[HSE06+D3(BJ)] near-interface V_Mo in a-HfO2/1L MoS2, 3.1 Å into the monolayer MoS2 from interface 2, at a site bonded to 6 S (remark: one site in one model; the carrier is trapped on other atoms nearby; this method missed its lab check): isotropic Mo-95 hyperfine coupling of the atom with the most spin (charge state +1) = 52.6 MHz